First-principles data

With r2SCAN+rVV10, we obtain for the ligand transfer F* + Si(CH3)4 → CH3* + SiF(CH3)3, which hands CH3 to a top Y atom (originally bonded to 3 O and 3 F) on F-covered bixbyite Y2O3(111) with 3.1 F atoms per nm² (1.94 nm² surface cell) a C-Y distance of the newly formed bond in the product of 2.66 Å.